Calculated properties

L10 CdPd
functional: GGA-PBEsol
density of states N(E) averaged over approximately E<sub>F</sub> ± 0.2 eV: 0.245 states/eV per atom
Fermi velocity averaged over the Fermi surface: 10.59 10⁵ m/s
shear modulus (VRH average): 45.93 GPa
Young's modulus (Voigt–Reuss–Hill average): 124.1 GPa
elastic stiffness constant C<sub>11</sub>: 189.3 GPa
elastic stiffness constant C<sub>12</sub>: 94.07 GPa

HfZrTi2N4 [P4mm]
functional: GGA-PBEsol
density of states N(E) averaged over approximately E<sub>F</sub> ± 0.2 eV: 0.386 states/eV per atom
shear modulus (VRH average): 170.6 GPa
Young's modulus (Voigt–Reuss–Hill average): 423.8 GPa
elastic stiffness constant C<sub>11</sub>: 500.4 GPa
elastic stiffness constant C<sub>12</sub>: 215.0 GPa
elastic stiffness constant C<sub>13</sub>: 117.2 GPa

hexagonal CuPt [P-6m2]
functional: r²SCAN
remark: doubtful
density of states N(E) averaged over approximately E<sub>F</sub> ± 0.2 eV: 0.396 states/eV per atom

tetragonal N<sub>3</sub>Ti<sub>2</sub>Zr [I4/mmm]
functional: GGA-PBEsol
density of states N(E) averaged over approximately E<sub>F</sub> ± 0.2 eV: 0.372 states/eV per atom
Drude ħω_p (rms average over x, y and z): 6.638 eV
ab-plane unscreened plasma frequency: 7.549 eV
unscreened plasma frequency along c: 4.269 eV
product of resistivity and electron mean free path, averaged over directions: 7.856 10⁻¹⁶ Ω m²
ρλ perpendicular to the c-axis: 6.305 10⁻¹⁶ Ω m²

rhombohedral CTaTi [R3m]
functional: GGA-PBEsol
density of states N(E) averaged over approximately E<sub>F</sub> ± 0.2 eV: 0.669 states/eV per atom
Fermi velocity averaged over the Fermi surface: 3.630 10⁵ m/s

tetragonal Cu<sub>2</sub>PtRh [I4/mmm], same cell size and shape as Ru<sub>2</sub>RhPt
functional: GGA-PBEsol
density of states N(E) averaged over approximately E<sub>F</sub> ± 0.2 eV: 1.494 states/eV per atom
Fermi velocity averaged over the Fermi surface: 2.652 10⁵ m/s
Drude ħω_p (rms average over x, y and z): 5.169 eV
ab-plane unscreened plasma frequency: 5.483 eV
unscreened plasma frequency along c: 4.475 eV
product of resistivity and electron mean free path, averaged over directions: 6.546 10⁻¹⁶ Ω m²

rock-salt ScSb [Fm-3m], at 3 GPa
functional: r²SCAN
density of states N(E) averaged over approximately E<sub>F</sub> ± 0.2 eV: 0.147 states/eV per atom

L12 Ag<sub>3</sub>Mg
functional: WC
remark: doubtful
density of states N(E) averaged over approximately E<sub>F</sub> ± 0.2 eV: 0.279 states/eV per atom

trigonal Mo<sub>2</sub>Ta [P-3m1], same cell size and shape as WMo<sub>2</sub>
functional: GGA-PBE
density of states N(E) averaged over approximately E<sub>F</sub> ± 0.2 eV: 0.496 states/eV per atom
Fermi velocity averaged over the Fermi surface: 7.633 10⁵ m/s

rhombohedral Ta<sub>2</sub>W<sub>3</sub> [R-3m]
functional: GGA-PBE
density of states N(E) averaged over approximately E<sub>F</sub> ± 0.2 eV: 0.402 states/eV per atom

cubic NbTi [Pm-3m]
functional: GGA-PBEsol
density of states N(E) averaged over approximately E<sub>F</sub> ± 0.2 eV: 1.908 states/eV per atom
Fermi velocity averaged over the Fermi surface: 3.943 10⁵ m/s
Drude ħω_p (rms average over x, y and z): 7.842 eV
product of resistivity and electron mean free path, averaged over directions: 3.894 10⁻¹⁶ Ω m²

TiMoC [R3m]
functional: WC
density of states N(E) averaged over approximately E<sub>F</sub> ± 0.2 eV: 0.748 states/eV per atom
Fermi velocity averaged over the Fermi surface: 2.587 10⁵ m/s